DFT results

Q: What does DFT (r2SCAN) give for Ga substituting for Ge in SnGeO4 (Cmmm) (1 in 8)?
A: The substitution energy is 1.21 eV.

Q: What does hybrid DFT (HSE06) give for neutral v_Al (site 2 of 3) in Al₃Ga₂N₄P (R3m, no. 160) (30-atom supercell, elemental reference states) (remark: doubtful: it includes the strain energy of another functional's geometry)?
A: The formation energy is 0.72 eV.

Q: What does DFT (r2SCAN) give for Ir_Pd in PdBa₄P₂ (I4̄2d, no. 122) (1 of 4 replaced) (remark: doubtful)?
A: The net spin moment of the cell is 0.497 μB and the largest spin moment on one atom is 0.048 μB.

Task: estimate the DFT (PBEsol) result for Ru_Hf (12-fold site) in Hf₅Te₄ (I4/m, no. 87) (1 of 15 replaced).
Answer: density of states within about 0.4 eV of the Fermi level 0.601 states/eV per atom

Q: What does hybrid DFT (HSE06) give for Pt₅Se₃S (P1, no. 1) (remark: doubtful: it includes the strain energy of another functional's geometry)?
A: The energy of mixing from Pt5Se4 and Pt5S4 in the P21/c structure is 5.028 meV/atom.

Q: What does DFT (r2SCAN) give for Se_S (3-fold site) in Hf₅S₈ (R3̄m, no. 166) (1 of 16 replaced)?
A: The lattice constant a is 7.182 Å, the lattice constant c is 17.75 Å, the mean distance from the doped site to its 3 nearest neighbours is 2.636 Å and the change in volume per atom is 0.479 %.

Task: estimate the r2SCAN-L result for neutral Va_Mg (site 1 of 3) in CrVMg₆O₈ (P4/mmm, no. 123) (32-atom supercell, elemental reference states) (remark: doubtful: it includes the strain energy of another functional's geometry).
Answer: formation energy 1.09 eV

Q: What does hybrid DFT (HSE06) give for neutral v_Zr in ZrHg₃S₂Cl₆ (P2₁/c, no. 14) (48-atom supercell, elemental reference states) (remark: doubtful: it includes the strain energy of another functional's geometry)?
A: The formation energy is 13.19 eV.

Task: estimate the BEEF-vdW result for a Ga₂SiS(110) slab (I4̄2d, no. 122) (5.9 Å thick layer) (remark: doubtful: it includes the strain energy of another functional's geometry).
Answer: surface energy 0.70 J/m2

Q: What does DFT (r2SCAN) give for neutral Rh_P (9-fold site) in RhTaP (P31m, no. 157) (simulation box of 27 atoms) (remark: doubtful: the average over energy may be far from the value at the Fermi level itself, and can even change the other way)?
A: The density of states within about 0.4 eV of the Fermi level is 0.441 states/eV per atom.

Q: What does DFT (r2SCAN) give for Co₃Ir₃MoNb (Amm2, no. 38)?
A: The density of states within about 0.4 eV of the Fermi level is 0.775 states/eV per atom, the spin polarisation near the Fermi level is -29.97 %, the largest spin moment on one atom is 1.473 μB and the energy of mixing from Mo2Ir3Co3 and Nb2Ir3Co3 in the P-6m2 structure is 4.977 meV/atom.

Task: estimate the MS2 result for MoWGe₂Si₂ (Amm2, no. 38).
Answer: density of states within about 0.4 eV of the Fermi level 0.162 states/eV per atom

Q: What does BEEF-vdW give for Ge substituting for As in a sheet of MnAsS4 (1 in 6)?
A: The work function is 5.91 eV.

Q: What does HSE03 give for an AlBa₂(101̄0) slab (P6̄2m, no. 189) (22.7 Å thick layer) (remark: doubtful: it includes the strain energy of another functional's geometry)?
A: The surface energy is 0.35 J/m2.

Task: estimate the DFT (r2SCAN) result for a CuRh₃(112̄0) slab (R3̄m, no. 166) (13.3 Å thick layer).
Answer: surface energy 2.46 J/m2

Q: What does SevenNet-l3i5 (machine-learned potential) give for neutral Oᵢ in Zn₁₅Cu (P6̄m2, no. 187) (48-atom simulation cell, Zn-rich chemical potentials)?
A: The formation energy is -0.99 eV.

Task: estimate the hybrid DFT (HSE06) result for a (100)-oriented slab of Ni₂MgSi₂ (thickness ≈ 11 Å, indices referred to the ordered cell, Cd substituted for the outermost Mg).
Answer: density of states within about 0.2 eV of the Fermi level 0.317 states/eV per atom

Task: estimate the hybrid DFT (HSE06) result for neutral v_Ti in Ti₂NaCl₆ (P3̄1m, no. 162) (simulation box of 27 atoms) (remark: doubtful).
Answer: computed widest gap near the Fermi level 1.458 eV

Q: What does TASK give for the (10-10) surface of FePt3 (P63/mmc) (9.5 Å film)?
A: The work function is 5.02 eV.

Task: estimate the hybrid DFT (HSE06) result for an InTa₃(110) slab (P4/mmm, no. 123) (7.2 Å thick layer).
Answer: density of states within about 0.2 eV of the Fermi level 0.631 states/eV per atom

Task: estimate the DFT (LDA) result for a Zn₂HgCd₂Se₅(112̄0) slab (R3m, no. 160) (4.2 Å thick layer).
Answer: electron affinity 3.97 eV

Task: estimate the DFT (r2SCAN) result for As_S (site 2 of 2) in a sheet of Mo₃S₂Se₄ (doped with 25% arsenic) (remark: doubtful).
Answer: work function 5.52 eV

Q: What does hybrid DFT (HSE06) give for an IrTi₂Si₂(010) slab (C2/m, no. 12) (7.7 Å thick layer)?
A: The computed band gap is 0.00 eV.

Task: estimate the r2SCAN+D3(BJ) result for Mg_Sc (site 2 of 3) in Sc₅Si₆ (P2/m, no. 10) (1 of 20 replaced).
Answer: substitution energy 2.08 eV

Task: estimate the DFT (r2SCAN) result for In4Al3AsSb6 (P1).
Answer: lattice constant a 4.463 Å, lattice constant b 9.978 Å and lattice constant c 10.95 Å

Task: estimate the DFT (r2SCAN) result for a GaPd₂Ba(112̄0) slab (P6₃/mmc, no. 194) (8.8 Å thick layer).
Answer: density of states within about 0.2 eV of the Fermi level 0.503 states/eV per atom

Task: estimate the DFT (r2SCAN) result for neutral v_Zn (5-fold site) in Ga₅Zn₃Sr₂ (P4̄m2, no. 115) (simulation box of 30 atoms).
Answer: mean outward shift of the defect site's first shell of neighbours -0.128 Å and largest shift of a host atom 0.188 Å

Task: estimate the DFT (r2SCAN) result for Au5Ag (Cmmm) (remark: doubtful).
Answer: density of states within about 0.4 eV of the Fermi level 0.252 states/eV per atom

Task: estimate the DFT (r2SCAN) result for neutral v_Ga (site 3 of 5) in Al₂Ga₅InP₈ (Pm, no. 6) (simulation box of 32 atoms).
Answer: computed widest gap near the Fermi level 1.426 eV and computed gap between filled and empty levels 0.000 eV

Q: What does DFT (LDA) give for an Al₂InNAs₂(112̄0) slab (P3m1, no. 156) (9.6 Å thick layer)?
A: The computed band gap is 0.52 eV.

Task: estimate the DFT (r2SCAN) result for an orthorhombic AlGdO₃(100) slab (5.3 Å thick layer).
Answer: net magnetic moment 1.40 μB/atom

Task: estimate the DFT (r2SCAN) result for neutral Mg_Ga (site 1 of 2) in HfGa₂MgO₆ (R3, no. 146) (simulation box of 40 atoms).
Answer: mean outward shift of the defect site's first shell of neighbours 0.060 Å and largest shift of a host atom 0.088 Å